{"formula": "2H-MoS2", "sg": "P63/mmc", "case": "Mn on Mo's site", "xc": "DD-RSH-CAM", "closest manganese–sulfur distance, charge state +1 [Å]": 2.37, "Mn dopant offset from the lattice site at q = +1 [Å]": 0.01, "closest manganese–sulfur distance, charge state 0 [Å]": 2.36, "Mn dopant offset from the lattice site at q = 0 [Å]": 0.10, "closest manganese–sulfur distance, charge state -1 [Å]": 2.35, "Mn dopant offset from the lattice site at q = -1 [Å]": 0.01}